Simulation summary

| compound | space group | system | functional | remark | result |
|---|---|---|---|---|---|
| titanium trialuminide (TiAl₃) | I4/mmm | helium diffusing interstitially, highest saddle point for diffusion in the (001) plane, He coordinated by 3 Al | r²SCAN | - | closest He-Al contact 1.81 Å; d(He–nearest ideal Al site) 1.25 Å; He hop length 2.73 Å |
| amorphous indium gallium oxide with an atomic In:Ga ratio of 1:5 | - | Ga atom (bonded to 3 O and 1 H; to 4 O without the defect; 1.63 Å from the defect) at an O vacancy holding one H (charge +1; as H on metal; the missing O was bonded to 1 In and 2 Ga; nearest metals Ga at 1.6 Å, Ga at 2.0 Å, In at 2.5 Å, Ga at 3.3 Å and Ga at 3.6 Å) | HSE06 on r2SCAN geometries | such values missed their lab check; a learned potential made the glass | ⁷¹Ga quadrupolar coupling constant C_Q 33.5 MHz |
| HF-adsorbed rutile SnO₂(110) (surface density 1.6 HF nm⁻², no preadsorbed species) | - | A = 1.29 nm² per surface cell | HSE06//r2SCAN+rVV10 | sensitive to the slab's thickness | vacuum level offset between the modified and unmodified surfaces (modified minus unmodified), referenced to the bulk-like region of the slab 0.04 eV |
| Ga₂O₃ in the amorphous state | - | O atom (neighbours Ga at 1.87 Å (which has 4 O), Ga at 1.88 Å (4 O), Ga at 1.89 Å (3 O); 3.6 Å from the defect) at an O vacancy holding one H (charge 0; as H on metal; the missing O was bonded to 3 Ga; nearest metals Ga at 1.9 Å, Ga at 2.1 Å, Ga at 2.3 Å, Ga at 3.1 Å and Ga at 3.1 Å) | r²SCAN | a learned potential made the glass; this form is never the stable one in HSE06 | s-orbital spin population in the atom's PAW sphere 0.011 electrons; atomic p spin population (PAW sphere) 0.042 electrons |
| amorphous In-Ga oxide (In:Ga = 2:1) | - | In atom (bonded to 5 O at 2.05 to 2.29 Å), defect-free, quenched sample 8 | LAK on r2SCAN geometries | such values missed their lab check, which had only other elements; a learned potential made the glass | indium-115 quadrupolar coupling C_Q -249 MHz |
| SiO₂(101) (α-cristobalite, 4.9 single silanols/nm²) | - | reaction O-WCl5* + NH3 → O-WCl4(NH2)* + HCl (co-reactant's ligand exchange; following O-H* + WCl6 → O-WCl5* + HCl; the grafted W is bonded to one O of the surface), lateral cell size 1.63 nm² | transition-state theory on RPBE//r2SCAN+rVV10 | r2SCAN+rVV10 missed its lab check on barriers; this method's largest rise lies between other states | log10 of the gas-surface reaction rate per available site (s⁻¹) at a reactant partial pressure of 1 Torr and 100 °C -9.1; log10 of the gas-surface reaction rate per available site (s⁻¹) at a reactant partial pressure of 1 Torr and 200 °C -6.6; log10 of the gas-surface reaction rate per available site (s⁻¹) at a reactant partial pressure of 1 Torr and 300 °C -4.9; log10 of the gas-surface reaction rate per available site (s⁻¹) at a reactant partial pressure of 1 Torr and 400 °C -3.7; log10 of the rate constant (s⁻¹) for reaction from the adsorbed state at 100 °C -3.4; log10 of the rate constant (s⁻¹) for reaction from the adsorbed state at 200 °C -0.1 |
| pristine (010) facet of Pnma NiSi (smallest lattice constant b) | - | surface Si atom (bonded to 4 Ni and Si, and to Si of the adsorbate; 0.1 Å above the adsorbate-free surface's top heavy atom) beside intact adsorbed SiI4, coverage 0.89 × 10¹⁴ cm⁻² | r2SCAN ΔSCF on r2SCAN+rVV10 geometries | its lab check passed, but had no case like this; the thin slab distorts; the surface is metastable, as it has a lower form; partly dissociated, with a bond stretched by over 18%; at best metastable, as a reacted form is lower | Si 2p3/2 BE (vs. EF, one-point calibration to experiment) 99.35 eV; XPS chemical shift of Si 2p3/2 from the substrate component -0.21 eV; Si 2p3/2 BE shift from the substrate line (initial-state part only) -0.17 eV; final-state (screening) contribution to the Si 2p3/2 binding energy shift from the substrate line -0.04 eV |
| gaseous SnHBr | - | name: bromohydridotin | binary-encounter-Bethe (BEB) theory on G0W0 levels//ωB97X-D3(BJ) | not checked against measurements | electron energy at the ionization cross section maximum 52 eV |
| the reaction RuCp2* → Ru(Cp)* + (Cp)* on Ru(10-15) precovered with 8.9 CO per nm² | - | 1.69 nm² cell | rev-vdW-DF2 | this method missed its lab check on clean surfaces' barriers; the saddle has no imaginary mode on a rigid slab | ETS(covered) − ETS(clean), both relative to the gas phase 2.58 eV |
| OOH on PF₃-precovered Rh(111) (3.0 PF₃/nm²) | - | lateral cell area: 1.01 nm² | r2SCAN+rVV10//rev-vdW-DF2 | the same calculation in rev-vdW-DF2 missed its lab check on clean surfaces; an adsorbed state may be short-lived; a bond is so stretched that an adsorbate may be little more than its pieces; includes a transfer of charge that depends on the cell, and is probably overstated; the slab's lower magnetic state isn't used | coverage-induced change in adsorption energy from the clean surface (positive if weaker) -0.08 eV |
| an isolated pair of neutral Os and Hg atoms | - | lowest electronic state found, head-on collision, by centre-of-mass energy | scalar-relativistic CCSD(T) | not checked against measurements | minimum internuclear distance at a collision energy of 300 eV 1.029 Å |
| SiO₂-on-silicon system with (001) substrate orientation | - | O atom (bonded to 2 Si at 1.59 to 1.63 Å with an angle of 143°; 3.9 Å from the defect's centre; 0.2 Å into the Si from the interface) at C on Si's site with added H (charge -1; 3.8 Å into the Si from the interface) in a stack | r2SCAN ΔSCF on HSE06 geometries | atoms' shifts narrowly missed their lab check; one small model of the interface | O 1s BE shift vs. the same atom without the defect -0.64 eV |
| thermal atomic layer deposition of NiAl by sequential pulses of Ni(CO)₄ and AlH₃(N(CH₃)₃) on the Al/Ni-terminated NiAl(110) surface | - | doses: 10 Pa for 2 s then 100 Pa for 10 s, with 5 s purges | a mean-field microkinetic model on r2SCAN+rVV10//rev-vdW-DF2 (worse than guessing on published processes) | this model missed its lab check; growth from the precursor alone may be false; the model has no sink for the precursor's carbon, so any that stays limits growth; unlimited, CVD-like growth from an endless supply of gas, off the film's composition, with solid Al2O3 favoured; the co-reactant alone keeps depositing its own metal | net growth per cycle of nickel at a deposition temperature of 400 °C 160000 atoms/nm² |
| ZnTe | F-43m | N on Te's site, charge -1, no free-carrier scattering, 1e20 defects/cm³ | r2SCAN + T-matrix and Boltzmann transport | this method missed its lab check on dopants that give free carriers; the defect's scattering is probably a little low | loss of lattice thermal conductivity (LTC) at room temperature 31 %; 1/κ_defective − 1/κ_pristine at room temperature 25 m K/kW |
| sapphire (alumina) | - | Co_{Al} defect, charge +1, spin 1/2, about C3 symmetry, nucleus: Co with 6 O at 1.86 to 1.90 Å, part of the defect and with the most spin | DD-PBE0 on HSE06 geometries | transition-metal guests' couplings missed their lab check; the orbital term is left out, and may be large | isotropic hyperfine coupling constant of ⁵⁹Co -98.3 MHz; b(⁵⁹Co) (defined by A∥ = a + 2b) 142 MHz |
| electron-induced fragmentation of SnH₃(hmds) vapor into SnH₃ + hmds⁺ (rearranged) + 2 e⁻ | - | hmds: bis(trimethylsilyl)amido | PBE0-D3(BJ)//ωB97X-D3(BJ) | not checked against measurements | thermodynamic threshold energy at 0 K 8.90 eV |
| aqueous [MoO(C2H4NO2)(OH)2(H2O)] | - | distorted octahedral, doublet, ligand bound by 1 amine N and 1 carboxyl O; ligand, in any protonation state: glycinate | ωB97M-V/SMD//B3LYP-D4 with no outer waters | - | HOMO level -8.921 eV; orbital energy of the possibly diffuse LUMO -0.081 eV; gas-to-solution transfer energy (continuum solvent model) -184.8 kJ mol⁻¹; dipole moment 14.51 D |
| amorphous In-Ga-Zn oxide (In:Ga:Zn = 2:3:1) | - | O atom (bonded to 1 In, 2 Ga and 1 Zn at 1.88 to 2.22 Å), defect-free, quenched sample 3 | LAK on r2SCAN geometries | such values missed their lab check; a learned potential made the glass | ¹⁷O QCC (C_Q) -2.10 MHz |
| amorphous gallium zinc oxide with an atomic Ga:Zn ratio of 1:1 | - | Ga atom (bonded to 4 O; 3.69 Å from the defect) at an O vacancy (charge +2; the missing O was bonded to 1 Ga and 2 Zn; nearest metals Zn at 2.5 Å, Zn at 2.5 Å, Ga at 2.8 Å, Ga at 3.1 Å and Ga at 3.4 Å) | LAK on r2SCAN geometries | such values missed their lab check; a learned potential made the glass; includes a lasting rearrangement of the glass | ⁷¹Ga quadrupolar coupling constant C_Q -11.3 MHz |
| amorphous InGaZnO4 | - | O atom (bonded to 2 In, 1 Ga and 1 Zn; 2.65 Å from the defect) at an O vacancy holding one H (charge -1; as H on metal; the missing O was bonded to 1 Ga and 3 Zn; nearest metals Zn at 1.6 Å, Zn at 1.8 Å, Ga at 1.9 Å, Zn at 2.0 Å and In at 3.4 Å) | HSE06 on r2SCAN geometries | such values missed their lab check; a learned potential made the glass; metals trap two of the electrons, and in HSE06 such forms are almost never as stable as charge +1 | ¹⁷O QCC (C_Q) 1.70 MHz |
| c-boron nitride | - | C_{N}-Mg_{B}, charge -1, spin 1/2, about C3v symmetry, nucleus: N with 4 B at 1.54 to 1.58 Å, 2.33 Å from the atom with the most spin, mean of 3 alike | HSE06 | - | isotropic hyperfine parameter A_iso of ¹⁴N 16.2 MHz; ¹⁴N dipolar HFCC A_dip (A∥ = A_iso + 2A_dip) 3.09 MHz; ¹⁴N NQCC -0.22 MHz; quadrupole asymmetry parameter 0.58; integrated spin magnetization in the atom's Voronoi volume 0.052 electrons; s-orbital spin population in the atom's PAW sphere 0.006 electrons |
| five-coordinate site of α-AlF₃(011̄2) | - | ligand transfer F* + Ga(NMe2)3 → NMe2* + GaF(NMe2)2, which hands NMe2 to a top Al atom (originally bonded to 5 F), A = 1.92 nm² per surface cell | rev-vdW-DF2//r2SCAN+rVV10 | not checked against measurements; other bonds change too | reaction energy from the separated reactants to the separated products 0.63 eV; energy to desorb the gaseous product 2.57 eV |
| CCHC* → CHC* + C* over the Si-terminated HfSi(210) surface, axes b < c < a | - | - | harmonic transition-state theory on rev-vdW-DF2 | this method missed its lab check on barriers; the surface itself rearranges | base-10 logarithm of the per-site reverse rate constant in s⁻¹ at 300 °C and unit coverages 3.0 |
| elementary step Al(C₂H₅)₃* ⟶ Al(C₂H₅)₂* + C₂H₅* on Al₃Ta(110) (Al termination) precovered with 2.9 N(CH₃)₂/nm² | - | lateral cell area: 1.4 nm² | harmonic transition-state theory on rev-vdW-DF2 | this method missed its lab check on clean surfaces' barriers; the layer rearranges into a higher form than its reference, and a lower one may exist; any barrier to entering the layer is left out; may be too fast, as any rise to the separated fragments isn't counted | log10 of the reactive uptake coefficient at 300 °C, excluding site blocking by the layer -3.2 |
| amorphous indium gallium oxide with an atomic In:Ga ratio of 3:1 | - | O atom (bonded to 2 In and 1 Ga; 3.60 Å from the defect) at an O vacancy (charge 0; the missing O was bonded to 3 In; nearest metals In at 1.6 Å, In at 1.8 Å, In at 2.3 Å, Ga at 3.6 Å and In at 3.8 Å) | HSE06 on r2SCAN geometries | such values missed their lab check; a learned potential made the glass | ¹⁷O QCC (C_Q) 4.44 MHz |
| amorphous In-Zn oxide (In:Zn = 1:5) | - | Zn atom (bonded to 4 O; 2.73 Å from the defect) at interstitial H (charge -1; as a hydroxyl; nearest metals Zn at 2.4 Å, Zn at 2.4 Å, Zn at 2.4 Å, Zn at 2.6 Å and Zn at 2.7 Å) | r²SCAN | such values missed their lab check; a learned potential made the glass; metals trap two of the electrons, and in HSE06 such forms are almost never as stable as charge +1; includes a lasting rearrangement of the glass | ⁶⁷Zn quadrupolar coupling constant C_Q -11.9 MHz; η (EFG) 0.84 |
| cubic diamond (C) | - | Mn on C's site, charge 0, spin 1/2, about D2d symmetry | HSE06 | - | spin population summed over all C atoms -0.08 electrons; spin population summed over all Mn atoms 1.08 electrons |
| Si-O bond cleavage in the Si(OH)₃-OCH₃ cluster model of deposited SiO₂ by H₃PO₄ in aqueous solution | - | associative pathway, 3 additional explicit waters, etchant concentration 1 mol/L | LC-ωPBE-D3(BJ)/SMD//B3LYP-D4 | this method missed its lab check | ΔG(separated reactants → reactant complex) at 25 °C 8.3 kJ mol⁻¹; free energy of intermediate 1 (adduct) at 25 °C with respect to the separated reactants 49.4 kJ mol⁻¹; Gibbs free energy change from the isolated reactants to the second transition state (hydrogen transfer) at 25 °C 63.3 kJ mol⁻¹; Gibbs free energy change from the separated reactants to the second intermediate, an adduct, at 25 °C 47.3 kJ mol⁻¹; Gibbs free energy of the product complex relative to the separated reactants at 25 °C 10.7 kJ mol⁻¹ |
| a single Re adatom on Pt(111) | - | - | r2SCAN+rVV10 | this method missed its lab check on barriers; the program warned about an electronic state | adatom–surface atom exchange barrier, Eex 0.841 eV |
| OH-functionalized Si(111) surface with one group bonded to each top-layer Si | - | band of the bend of OH bonded to Si (5 modes per cell) at the reacting site before the step O-H* + SiMe3(NMe2) → O-SiMe3* + HNMe2, A_cell = 1.2 nm² | r2SCAN+rVV10 | not checked against measurements; an idealized termination | surface-normal component of the infrared intensity per cell 150 km/mol |
| gallium arsenide (GaAs) | - | Ir_{Ga} defect, charge-neutral | r²SCAN | rough, as its electronic state depends on the k-points; rough, as its distortion may be an artifact of one k-point | iridium–arsenic distance for the 3 closest arsenic neighbors 2.38 Å; Ir–As bond-stretching stiffness for each of the 3 As atoms closest to Ir 9.5 eV/Å²; distance between Ir and its 4th closest As neighbour 2.39 Å; bond-stretching force constant k between Ir and its 4th closest As atom 8.9 eV/Å² |
| antipolar orthorhombic (Pbca) ZrO₂ co-doped with 6.25 cat.% Ca and 12.5 cat.% Ta | - | stress-free, Zr₂₆Ta₄Ca₂O₆₄ SQS supercell, one configuration | r²SCAN | not checked against measurements | shortest axis of the pseudocubic unit cell 5.040 Å; bpc (apc ≤ bpc ≤ cpc) 5.098 Å; maximum pseudocubic lattice parameter 5.264 Å |